Calculated properties

crystal & space group & system & theory & remark & result \\
\hline
zinc blende Si$_{0.5}$Ge$_{0.5}$ & F$\bar{4}$3m, no. 216 & ε_[110] = +0.75%, uniaxial & WC & - & min. optical phonon freq. at Γ (imag. as negative) 406.1 1/cm \\
MgScIrNi & F$\bar{4}$3m, no. 216 & - & r²SCAN & - & min. optical phonon freq. at Γ (imag. as negative) 144.5 1/cm; dimensionless electron–phonon coupling λ$_{el}$-ph 0.088; mean free path l$_e$ of conduction electrons at room temperature 27.61 nm \\
NbPt$_2$ & Immm, no. 71 & - & GGA-PBEsol & - & min. optical phonon freq. at Γ (imag. as negative) 107.6 1/cm \\
ordered Sc$_{0.625}$Al$_{0.375}$N & R$\bar{3}$m, no. 166 & - & PET-MAD-S 1.6 (machine-learned potential) & - & min. optical phonon freq. at Γ (imag. as negative) 91.52 1/cm; orientation-averaged phonon thermal conductivity at room temperature 21.18 W/mK; 300 K lattice thermal conductivity (LTC) transverse to the c axis 21.22 W/mK; κ$_L$,c(300 K) 21.08 W/mK; direction-averaged lattice contribution to the thermal conductivity at room temperature with every element isotopically pure 21.18 W/mK \\
MgScTiCSn & Pmmm, no. 47 & ε_[010] = +1.5%, uniaxial & HSE & - & min. optical phonon freq. at Γ (imag. as negative) 123.0 1/cm \\
ScTiPt$_4$Al$_2$ & P4/mmm, no. 123 & cell parameters taken from ScTiNi$_4$Al$_2$ & GGA-PBEsol & - & min. optical phonon freq. at Γ (imag. as negative) 17.90 1/cm \\
Ni$_5$SiAs & P4/mmm, no. 123 & - & PET-OMat-S (machine-learned potential) & - & min. optical phonon freq. at Γ (imag. as negative) 138.0 1/cm \\
Ga$_2$AlBP$_4$ & P3m1, no. 156 & - & GFN1-xTB (tight binding) & - & min. optical phonon freq. at Γ (imag. as negative) 64.21 1/cm \\
Ti$_5$Ga & Cmmm, no. 65 & - & GGA-PBEsol & - & min. optical phonon freq. at Γ (imag. as negative) 153.2 1/cm \\
ScAl$_4$As$_5$ & I$\bar{4}$, no. 82 & cell parameters taken from GaAl$_4$As$_5$ & GGA-PBEsol & - & min. optical phonon freq. at Γ (imag. as negative) 80.02 1/cm; ⟨ε$_∞$⟩ 9.769; zero-frequency electronic refractive index (directional average) 3.126; optical birefringence (extraordinary minus ordinary) -0.003 \\
Cu$_2$Al$_3$ & P$\bar{3}$m1, no. 164 & - & HSE & - & min. optical phonon freq. at Γ (imag. as negative) 125.8 1/cm \\
Rb2MgCl2Br2 & I4/mmm & - & HISS & - & min. optical phonon freq. at Γ (imag. as negative) 48.50 1/cm \\
KSeO$_2$F & P2$_1$/m, no. 11 & ε_[100] = +0.8%, uniaxial & GGA-PBEsol & - & min. optical phonon freq. at Γ (imag. as negative) 45.88 1/cm \\
γ-nitrogen (N) & - & at 2 GPa & PBEsol+D3(BJ) & - & min. optical phonon freq. at Γ (imag. as negative) 68.05 1/cm \\
Be$_4$Si$_3$CN$_8$ & C2, no. 5 & - & r²SCAN & - & min. optical phonon freq. at Γ (imag. as negative) 202.7 1/cm; ⟨ε$_∞$⟩ 4.299; zero-frequency electronic refractive index (directional average) 2.073 \\
BaMnZnF$_6$ & P312, no. 149 & - & MACE-MPA-0 (machine-learned potential) & - & min. optical phonon freq. at Γ (imag. as negative) 56.14 1/cm \\
SnZnS$_2$ & R3m, no. 160 & at 1 GPa & r²SCAN+rVV10 & - & min. optical phonon freq. at Γ (imag. as negative) 44.93 1/cm \\
ordered Mg$_{0.5}$Hg$_{0.5}$Te & Pmn2$_1$, no. 31 & at 3 GPa & PET-MAD-S 1.6 (machine-learned potential) & - & min. optical phonon freq. at Γ (imag. as negative) 16.14 1/cm \\
In$_4$GeO$_8$ & C2/m, no. 12 & - & MACE-MPA-0 (machine-learned potential) & - & min. optical phonon freq. at Γ (imag. as negative) -49.70 1/cm \\
CsCl-type RhAl & - & +2% isotropic strain within the (111) plane & PET-OMat-S (machine-learned potential) & - & min. optical phonon freq. at Γ (imag. as negative) 239.1 1/cm \\
GaVO$_4$ & I$\bar{4}$, no. 82 & at 6 GPa & HSE & - & min. optical phonon freq. at Γ (imag. as negative) 152.1 1/cm \\
KMgBN2 & I-4m2 & - & PET-OMAD-S (machine-learned potential) & - & min. optical phonon freq. at Γ (imag. as negative) -186.3 1/cm \\
ordered ZnSe$_{0.5}$Te$_{0.5}$ & R$\bar{3}$m, no. 166 & cell parameters taken from Sn$_2$SeTe & r²SCAN & doubtful: a control may not isolate what it is meant to, or may not be quite as described & min. optical phonon freq. at Γ (imag. as negative) -86.06 1/cm \\
Ca$_2$BiSb$_2$ & Immm, no. 71 & - & HSE & - & min. optical phonon freq. at Γ (imag. as negative) 54.62 1/cm \\
Na2TeBr3Cl3 & Cm & - & GGA-PBEsol & - & min. optical phonon freq. at Γ (imag. as negative) -30.79 1/cm; ⟨ε$_∞$⟩ 3.772; zero-frequency electronic refractive index (directional average) 1.942 \\
BaZnOS & P6$_3$mc, no. 186 & - & PBEsol+U+D4 & - & min. optical phonon freq. at Γ (imag. as negative) 52.46 1/cm; ⟨ε$_∞$⟩ 5.069; zero-frequency electronic refractive index (directional average) 2.252; optical birefringence (extraordinary minus ordinary) -0.223 \\
L12 Ni$_3$Ge & - & -4.5% equibiaxial strain in (111), other strain components zero & HSE & - & min. optical phonon freq. at Γ (imag. as negative) 179.2 1/cm \\
CuAlTe$_2$ & Pm, no. 6 & at 1.5 GPa & r²SCAN+D3(BJ) & - & min. optical phonon freq. at Γ (imag. as negative) 24.47 1/cm \\
HfCl$_3$Br & Pmn2$_1$, no. 31 & - & optB88-vdW & - & min. optical phonon freq. at Γ (imag. as negative) 38.17 1/cm \\
ZrGeO$_4$ & Cmmm, no. 65 & +3% isotropic strain within the (001) plane & GGA-PBEsol & - & min. optical phonon freq. at Γ (imag. as negative) 154.0 1/cm; ⟨ε$_∞$⟩ 5.028; zero-frequency electronic refractive index (directional average) 2.242 \\
Mo$_2$GaC & C2/m, no. 12 & - & r²SCAN & - & min. optical phonon freq. at Γ (imag. as negative) 67.02 1/cm \\
Ru & - & ε_[1$\bar{1}$00] = -1%, uniaxial & GFN1-xTB (tight binding) & - & min. optical phonon freq. at Γ (imag. as negative) 155.6 1/cm \\